formula; case; functional; remark; result
unsupported 8-cation-layer (100) slab cleaved from ferroelectric o-ZrO2 (Pca21); polar axis c, with 2 H2O taken up on each face per 26 Å² cell; r²SCAN+rVV10; not checked against measurements; "ΔE vs. bulk m-phase (P21/c) and free H2O at 0 K 16.9 meV per cation; parent bulk phase energy with the monoclinic (P21/c) bulk set to zero 34.8 meV per cation"
C on Si's site near the interface of SiO2 on the polar faces of 4H-SiC; 0.8 Å into the 4H-SiC from interface 1, the Si face, (0001), of 4H-SiC against SiO2; HISS; "one site in one model; a metastable level in HSE06; includes a wider rearrangement of the stack; its depth differs with its charge; the same calculation in HSE06 missed its lab check"; "(+2/+1) charge transition level above the VBM of 4H-SiC 1.06 eV; (+1/0) charge transition level above the VBM of 4H-SiC 0.63 eV"